- Li2Ce2O2TeSe [P4mm]: r²SCAN formation enthalpy -2.5 eV per atom